First-principles data

K6AlO3 (P-1) by DFT (PBEsol) → net magnetic moment 0.0 μB/atom
La3Pd3Se4 (I-43d, no. 220), (210) surface by DFT (r2SCAN) → work function 3.2 eV
MgSc2O4 (Fd-3m, no. 227) by hybrid DFT (HSE06) → formation energy -3.4 eV/atom
Co4Sn6Te3S3 (R-3, no. 148), (02-21) surface, spin-paired calculation by DFT (r2SCAN) → surface energy 0.8 J/m2
Zn4ZrTi3N8 (P3m1, no. 156) by r²SCANh → net magnetic moment 0.0 μB/atom
HfTi2Cu (P4/mmm, no. 123) by DFT (r2SCAN) → bulk modulus 106 GPa
LuHf7NiRh4Ir3Bi8 (R3m, no. 160), (10-11) surface, spin-paired calculation by r²SCAN+rVV10 (remark: may be polar) → surface energy 1.8 J/m2
NaCuO2 (Cmcm, no. 63) by r²SCAN+U → bulk modulus 56 GPa
ThCuSi (P63/mmc) by DFT (r2SCAN) → bulk modulus 120 GPa
KUS3 (I4/mcm, no. 140) by hybrid DFT (HSE06) → calculated band gap 1.6 eV
Pb2FeNbO6 (I4mm) by r²SCAN+U → density 8.10 g/cm³, energy above competing phases 25 meV/atom; vs measured: PbNb0.5Fe0.5O3 (alloy, rhombohedral perovskite, R3m): density 8.47 g/cm³ (ceramic, 298 K, X-ray density, X-ray diffraction)
TiVC2 (Fd-3m, no. 227) by anisotropic Eliashberg theory in r²SCAN → superconducting temperature by anisotropic Eliashberg theory in r2SCAN, with any correction for spin-orbit coupling 5.3 K
Hf2ZrN4 (Cmcm, no. 63), temperature: 300 by hybrid DFT (HSE06) → lattice thermal conductivity in its best direction at 300 K by the Boltzmann equation in HSE06 19.21 W/(m K), mean lattice thermal conductivity with one isotope of each element at 300 K by the Boltzmann equation in HSE06 12.36 W/(m K), share of the heat-carrying phonons' scattering that is by four-phonon collisions at 300 K by the Boltzmann equation in HSE06 11.8 %, free path beyond which half of the heat is carried at 300 K by the Boltzmann equation in HSE06 17.5 nm, lattice thermal conductivity along a at 300 K by the Boltzmann equation in HSE06 19.21 W/(m K), lattice thermal conductivity along b at 300 K by the Boltzmann equation in HSE06 9.69 W/(m K)
Zr2Ta2O9 (Pm) by hybrid DFT (HSE06) → net magnetic moment 0.0 μB/atom
SnP2O7 (P212121, no. 19) by G0W0 with spin-orbit coupling → calculated band gap 7.4 eV
Bi2FeTa3O12 (Pc, no. 7) by r²SCAN+U, with HSE06's ε∞ → static dielectric constant 76
MgIn2Se4 (R-3m), (0001) surface by r²SCAN+rVV10 → ionization energy 5.6 eV
KBaBiUO7 (Imma, no. 74), (001) surface by DFT (r2SCAN) → work function 4.9 eV
TaW (P4/nmm), (101) surface by DFT (r2SCAN) → surface energy 3.4 J/m2
Ti2VMoC4 (P63/mmc, no. 194) by DFT (r2SCAN) → bulk modulus 304 GPa
TiNi (Fd-3m), no spin by DFT (r2SCAN) → shear modulus 57.1 GPa, Young's modulus 154 GPa; vs measured: TiNi (phase not stated): shear modulus 27 GPa (parent (austenite) phase); TiNi (phase not stated): Young's modulus 82 GPa
Tl2ZnSiTe4 (I-42m, no. 121), (110) surface by DFT (r2SCAN) → surface energy 0.1 J/m2
BeB2S4 (I-42m, no. 121) by DFT (r2SCAN) → volume 14 Å³/atom
Mg2TiB6 (P6/mmm) by DFT (r2SCAN) → bulk modulus 180 GPa